splitting of the silicon model compound SiH2F-SiH3 at the Si-Si bond by HF in water, 3 additional explicit H₂O, etchant at 1 mol L⁻¹, associative reaction path; ωB97M-V/SMD//B3LYP-D4 (remark: this method missed its lab check); ΔG of the reactant complex vs. separated reactants (25 °C): 24.4 kJ mol⁻¹; relative Gibbs energy of TS1 (Si-F formation, 25 °C, separated reactants taken as zero): 29.0 kJ mol⁻¹; Gibbs free energy of the intermediate (adduct) relative to the separated reactants at 25 °C: 28.6 kJ mol⁻¹; ΔG(TS2) vs. separated reactants (Si-Si breaks, H transfer, 25 °C): 83.7 kJ mol⁻¹; Gibbs free energy of the product complex relative to the separated reactants at 25 °C: -103.2 kJ mol⁻¹
the aqueous cleavage of the Si-O bond of SiH(OSiH3)2-OSiH3 (a cluster model of hydrogen silsesquioxane) by HF2⁻, 3 further explicit waters, etchant at 1 mol/L; PBE0-D3(BJ)/SMD//B3LYP-D4 (remark: this method missed its lab check); ΔG of the reactant complex vs. separated reactants (25 °C): 41.6 kJ mol⁻¹; Gibbs free energy of the product complex relative to the separated reactants at 25 °C: 23.3 kJ mol⁻¹
Ge–Ge oxidation in Ge(GeH3)F2–GeH3 (Ge cluster model) by CH3CO3H(aq), 3 extra explicit H2O, [etchant] = 1 M, multistep oxidation pathway; LC-ωPBE-D3(BJ)/SMD//B3LYP-D4 (remark: this method missed its lab check); ΔG of the reactant complex vs. separated reactants (25 °C): 24.1 kJ mol⁻¹; Gibbs free energy of the intermediate (adduct) relative to the separated reactants at 25 °C: 44.1 kJ mol⁻¹; free energy of the second transition state (formation of the Ge-O bond with cleavage of the Ge-Ge and O-O bonds) with respect to the isolated reactants at 25 °C: 131.9 kJ mol⁻¹; Gibbs free energy of the product complex relative to the separated reactants at 25 °C: -358.8 kJ mol⁻¹
hydrolytic Si–N scission mediated by aqueous H3PO4 in a Si(OH)3-NHSi(OH)3 cluster representing silicon nitride, 3 additional explicit H₂O, etchant at 1 mol L⁻¹, associative reaction path; r²SCAN-D4/SMD//B3LYP-D4 (remark: this method missed its lab check); ΔG of the reactant complex vs. separated reactants (25 °C): 6.6 kJ mol⁻¹; relative Gibbs energy of TS1 (Si-O formation, 25 °C, separated reactants taken as zero): 35.9 kJ mol⁻¹; Gibbs free energy of the intermediate (adduct) relative to the separated reactants at 25 °C: 15.2 kJ mol⁻¹; Gibbs free energy of the product complex relative to the separated reactants at 25 °C: -54.0 kJ mol⁻¹
hydrolysis of SiF3–OSiH3 (a cluster mimicking SiO2) at the Si–O bond promoted by H3PO4(aq), 3 additional explicit H₂O, etchant at 1 mol L⁻¹, associative reaction path; ωB97M-V/C-PCM//B3LYP-D4 (remark: this method missed its lab check); ΔG of the reactant complex vs. separated reactants (25 °C): 22.3 kJ mol⁻¹; relative Gibbs energy of TS1 (Si-O formation, 25 °C, separated reactants taken as zero): 42.9 kJ mol⁻¹; G_rel of the 1st intermediate (adduct, T = 25 °C, referenced to separated reactants): 24.5 kJ mol⁻¹; relative Gibbs energy of the adduct INT2 (25 °C, separated reactants as zero): 37.7 kJ mol⁻¹; ΔG(INT3, adduct) vs. separated reactants at 25 °C: 33.1 kJ mol⁻¹; TS4 Gibbs energy ΔG referenced to the separate reactants at 25 °C (Si–O bond rupture): 52.2 kJ mol⁻¹
the aqueous cleavage of the Si-Si bond of SiH(SiH3)2-SiH3 (a cluster model of silicon) by HF, 3 further explicit waters, etchant at 1 mol/L, direct path with no adduct; LC-ωPBE-D3(BJ)/SMD//B3LYP-D4 (remark: this method missed its lab check); ΔG of the reactant complex vs. separated reactants (25 °C): 30.4 kJ mol⁻¹; free-energy barrier from the separated reactants for Si–F bond formation and Si–Si bond cleavage with 3 hydrogen transfers at 25 °C: 132.0 kJ mol⁻¹; Gibbs free energy of the product complex relative to the separated reactants at 25 °C: -24.2 kJ mol⁻¹
breaking of the Si-Ge bond in a cluster model of SiGe, SiH(GeH3)(OH)-GeH3, on reaction with F⁻ in the aqueous phase, 3 additional explicit H₂O, etchant at 1 mol L⁻¹, associative reaction path; r²SCAN-D4/SMD//B3LYP-D4 (remark: this method missed its lab check); ΔG of the reactant complex vs. separated reactants (25 °C): 15.0 kJ mol⁻¹; relative Gibbs energy of TS1 (Si-F formation, 25 °C, separated reactants taken as zero): 36.4 kJ mol⁻¹; G_rel of the 1st intermediate (adduct, T = 25 °C, referenced to separated reactants): 24.0 kJ mol⁻¹; Gibbs free energy of TS2 (Si–Ge bond cleavage) relative to the separated reactants at 25 °C: 34.9 kJ mol⁻¹; second-intermediate free energy referenced to the free reactants (bond broken, entering group bonded to the centre, 25 °C): 27.9 kJ mol⁻¹; TS3 free energy referenced to the free reactants (H transfer, 25 °C): 25.1 kJ mol⁻¹
the aqueous cleavage of the Si-O bond of Si(OSi(OH)3)(OH)2-OSi(OH)3 (a cluster model of SiO2) by HF with H3O⁺, 3 further explicit waters, etchant at 1 mol/L, its parts already together, associative path; ωB97M-V/SMD//B3LYP-D4 (remark: this method missed its lab check); ΔG of the reactant complex vs. separated reactants (25 °C): 15.4 kJ mol⁻¹; Gibbs free energy difference ΔG at 25 °C of transition state 1 (Si-F formation accompanied by H transfer) with respect to the sum of the isolated reactants: 54.4 kJ mol⁻¹; G_rel of the 1st intermediate (adduct, T = 25 °C, referenced to separated reactants): 20.1 kJ mol⁻¹; relative Gibbs energy of the adduct INT2 (25 °C, separated reactants as zero): 45.8 kJ mol⁻¹; ΔG(INT3, adduct) vs. separated reactants at 25 °C: 34.1 kJ mol⁻¹; TS4 Gibbs energy ΔG referenced to the separate reactants at 25 °C (Si–O bond rupture): 34.5 kJ mol⁻¹
aqueous cleavage of the Si-O bond of Si(CH3)3-OSi(OH)3 (a cluster model of a silylated oxide or low-k film) by water (helped by ethylenediamine), 3 additional explicit H₂O, etchant at 1 mol L⁻¹, associative reaction path; ωB97M-V/SMD//B3LYP-D4 (remark: this method missed its lab check); ΔG of the reactant complex vs. separated reactants (25 °C): 3.5 kJ mol⁻¹; relative Gibbs energy of TS1 (Si-O formation, 25 °C, separated reactants taken as zero): 89.0 kJ mol⁻¹; Gibbs free energy of the intermediate (adduct) relative to the separated reactants at 25 °C: 73.8 kJ mol⁻¹; Gibbs free energy of TS2 (Si–O bond cleavage) relative to the separated reactants at 25 °C: 74.6 kJ mol⁻¹; Gibbs free energy of the product complex relative to the separated reactants at 25 °C: 18.1 kJ mol⁻¹
aqueous oxidation of the Si-C bond of Si(OH)3-CH3 (a cluster model of a low-k organosilicate) by H2O2 with F⁻, nonconcerted oxidation, 3 additional explicit H₂O, 1 M preformed etchant complex; PBE0-D3(BJ)/SMD//B3LYP-D4 (remark: this method missed its lab check); ΔG of the reactant complex vs. separated reactants (25 °C): 1.1 kJ mol⁻¹; Gibbs free energy difference ΔG at 25 °C of transition state 1 (Si-O formation accompanied by H transfer) with respect to the sum of the isolated reactants: 75.7 kJ mol⁻¹; Gibbs free energy of the intermediate (adduct) relative to the separated reactants at 25 °C: 65.2 kJ mol⁻¹; Gibbs energy of the second transition state relative to the separated reactants (C-O forms, Si-C breaks, O-O breaks and H transfer, 25 °C): 144.9 kJ/mol; Gibbs free energy of the product complex relative to the separated reactants at 25 °C: -323.7 kJ mol⁻¹
B–N bond cleavage in B(OH)2-NHSiH3 (a cluster model of SiBN) by HF together with H3O⁺ in aqueous solution, associative mechanism, 3 additional explicit waters, preformed etchant complex at 1 mol/L; ωB97M-V/SMD//B3LYP-D4 (remark: this method missed its lab check); ΔG of the reactant complex vs. separated reactants (25 °C): 27.4 kJ mol⁻¹; Gibbs free energy difference ΔG at 25 °C of transition state 1 (B-F formation accompanied by H transfer) with respect to the sum of the isolated reactants: 33.6 kJ mol⁻¹; Gibbs free energy of the intermediate (adduct) relative to the separated reactants at 25 °C: -16.7 kJ mol⁻¹; Gibbs free energy of TS2 (B–N bond cleavage) relative to the separated reactants at 25 °C: 8.3 kJ mol⁻¹; Gibbs free energy of the product complex relative to the separated reactants at 25 °C: -36.1 kJ mol⁻¹
hydrolysis of Ga(OH)2(H2O)–OGa(OH)2(H2O) (a cluster mimicking Ga2O3) at the Ga–O bond promoted by NH3(aq), 3 additional explicit water molecules, 1 M etchant, hydrolysis; ωB97M-V/SMD//B3LYP-D4 (remark: this method missed its lab check; includes the metal's uptake of water; the metal may hold too few waters; forms with a further bridge, which can be much lower, were left out); ΔG of the reactant complex vs. separated reactants (25 °C): -25.0 kJ mol⁻¹; ΔGTS relative to the free reactants for Ga–O bond scission at 25 °C: 6.9 kJ mol⁻¹; Gibbs free energy of the product complex relative to the separated reactants at 25 °C: -10.4 kJ mol⁻¹